Calculated properties

hafnium titanium rhodium antimonide (Hf₃TiRh₄Sb₄) (P-43m) | EV93 | mean electron mass: 0.64 electron masses